Calculated properties

With evGW0@r2SCAN, we obtain for In2TeSe (space group Fmmm) (-0.75% biaxial strain in the (010) plane) a computed band gap of 0.54 eV.
Calculations on CaAg2S2 (space group P-3m1) with hybrid DFT (HSE06) yield a photon energy at which the absorption coefficient reaches 10 μm⁻¹ of 3.694 eV, a reflectance at 589 nm of 19.88 %, a n at 589 nm of 2.594, an extinction coefficient at 589 nm of 0.181, a n at 193 nm of 2.505 and an extinction coefficient at 193 nm of 1.499.
Calculations on Dy2CuGa (space group P4/mmm) (-1.5% uniaxial strain along [001]) with SevenNet-l3i5 (machine-learned potential) (remark: not the ground state) yield a strain-induced change in total energy of 0.766 meV per atom and a uniaxial stress (+ tensile, − compressive) of -0.757 GPa.
Calculations on Te (space group Pm-3m) with vdW-DF2 yield a bulk elastic modulus of 38 GPa. In experiments on Te (P3121), the bulk modulus is 23 GPa (measurement temperature between 1 and 300 K).
With MACE-MPA-0 (machine-learned potential), we obtain for Sc₄TaCd₅ (space group P4/mmm, #123) a mean atomic volume of 21.5 Å³ per atom.
With r2SCAN+rVV10, we obtain for WOCl₂ (space group C2/m, #12) a near-Fermi-level density of states (DOS, window half-width ≈ 0.4 eV) of 0.242 states/eV per atom.
With DFT-PBEsol, we obtain for ordered Ta₀.₅Nb₀.₅C (space group P-3m1, #164) (at 12 gigapascals) (remark: doubtful) a near-Fermi-level density of states (DOS, window half-width ≈ 0.2 eV) of 0.461 states/eV per atom.
Calculations on Li₉NS₃ (space group Pm-3m, #221) with MACE-MPA-0+D3(BJ) (machine-learned potential) yield a ΔHf of -1.18 eV/atom.
With DFT (r2SCAN), we obtain for CsKTl₂Pb₂ (space group P4mm, #99) (remark: doubtful: the k-mesh, or the interpolation on it, may be too coarse) a near-Fermi-level density of states (DOS, window half-width ≈ 0.2 eV) of 0.316 states/eV per atom.
Calculations on Au₄Cu₃In (space group I4/mmm, #139) ([100] axis strained uniaxially by +1.6%) with PET-OMAD-S (machine-learned potential) yield a mean atomic volume of 15.4 Å³ per atom.
With hybrid DFT (HSE06), we obtain for MoMnCrO₆ (space group P312, #149) (remark: not the ground state) a computed band gap of 0.00 eV.
Calculations on Ag₄InBi (space group F-43m, #216) with DFT (r2SCAN) (remark: doubtful) yield a G_VRH of 12.75 GPa, a Young's modulus (Voigt–Reuss–Hill average) of 36.22 GPa, an elastic tensor component C11 of 89.15 GPa, an elastic tensor component C44 of 14.61 GPa, a ν_VRH of 0.420 and a polycrystalline P-wave velocity of 3.038 km/s.
Calculations on Ba₅Cd (space group C2/m, #12) with DFT-PBEsol yield a near-Fermi-level density of states (DOS, window half-width ≈ 0.2 eV) of 1.290 states/eV per atom, a G_VRH of 8.07 GPa, a Young's modulus (Voigt–Reuss–Hill average) of 19.36 GPa, a ν_VRH of 0.199, a polycrystalline P-wave velocity of 2.209 km/s and a polycrystalline transverse sound velocity of 1.354 km/s.
Calculations on CN₂OSe₂ (space group P2₁2₁2₁, #19) with DFT (LDA) yield a computed band gap of 1.18 eV.
With r2SCAN+D3(BJ), we obtain for Y₆MoO₁₂ (space group R-3, #148) a lowest optical-branch frequency at the BZ center (negative for an imaginary mode) of 113.5 cm-1, a ⟨ε∞⟩ of 4.466, a n∞ (orientational average) of 2.113 and a birefringence n∥ − n⊥ relative to the optic axis of -0.057.
With HSE06+D3(BJ), we obtain for CuSnBi (space group R-3m, #166) a near-Fermi-level density of states (DOS, window half-width ≈ 0.2 eV) of 0.306 states/eV per atom.
Calculations on LiO₃ (space group Imm2, #44) (sheared by +1.2% between the [010] and [100] axes) with PET-MAD-S 1.6 (machine-learned potential) yield a strain-induced change in total energy of 0.099 meV per atom and a shear stress of 0.295 GPa.
Calculations on BaZrF₆ (space group Fm-3m, #225) (ε_biax = -0.75% in the (110) plane) with PET-OMAD-S (machine-learned potential) yield a strain-induced change in total energy of 0.551 meV per atom and a ⟨σ∥⟩ (tension positive) of -0.492 GPa.
Calculations on Rh₂CoGe (space group I4/mmm, #139) with RPA@PBEsol (remark: doubtful: it includes the strain energy of another functional's geometry) yield a ΔHf of -0.28 eV/atom.
Calculations on TlLi2BiCl6 (space group R-3) with hybrid DFT (HSE06) yield a computed band gap of 4.28 eV.
Calculations on Hf4Fe3Co (space group P4/mmm) with hybrid DFT (HSE06) (remark: doubtful: the cell isn't fully relaxed) yield a computed band gap of 0.00 eV.
Calculations on Ru₂MoAl₇Co (space group Cm, #8) with PET-OMat-S (machine-learned potential) yield a mean atomic volume of 14.2 Å³ per atom.
Calculations on Ag₂SnCl₆ (space group R-3, #148) (ε_biax = -1% in the (0001) plane) with HSE06+D3(BJ) yield a computed Eg^dir of 3.323 eV.
With rMS-RPBEl, we obtain for Sn₃Ge₂Si₇ (space group P3m1, #156) a computed band gap of 0.44 eV.
With hybrid DFT (HSE06), we obtain for CoPt₂Ni₈ (space group C2/m, #12) (ε_biax = +0.5% in the (010) plane) a computed band gap of 0.00 eV.
With CAM-B3LYP+SOC, we obtain for NaLuTe₂ (space group P6₃/mmc, #194) a bulk elastic modulus of 32 GPa.
Calculations on Cu₂InBTe₄ (space group I-4, #82) with DFT (LDA) (remark: doubtful: it includes the strain energy of another functional's geometry) yield a ΔHf of 0.01 eV/atom.
Calculations on Ge3Si5 (space group Pmm2) with DFT-PBEsol yield a ΔHf of 0.02 eV/atom.
Calculations on V₂RhNi₈ (space group C2/m, #12) with DFT-PBEsol yield a mean atomic volume of 11.0 Å³ per atom.
With DFT (r2SCAN), we obtain for CaFeRhP2 (space group C2) a mean atomic volume of 15.0 Å³ per atom.
With DFT-PBEsol, we obtain for PbGe₃C₂ (space group P3m1, #156) (remark: doubtful) a near-Fermi-level density of states (DOS, window half-width ≈ 0.2 eV) of 0.148 states/eV per atom.
With DFT (r2SCAN), we obtain for Zr3AlP (space group Cmcm) a θD^el of 372.5 K.